Calculated properties

- amorphous HfO2 (6.7 F nm⁻²), ligand transfer F* + Si(CH3)4 → CH3* + SiF(CH3)3, which hands CH3 to a top Hf atom (originally bonded to 5 F and 1 O), lateral cell area of 1.19 nm²: transition-state theory on rev-vdW-DF2//r²SCAN+rVV10 (remark: r2SCAN+rVV10 missed its lab check on barriers; one patch of a glass that a learned potential made; the surface is metastable, as it has a lower form) log10 of the rate constant (s⁻¹) from the adsorbed state at 150 °C -11.4, log10 of the rate constant (s⁻¹) from the adsorbed state at 250 °C -7.0, log10 of the rate constant (s⁻¹) from the adsorbed state at 350 °C -4.0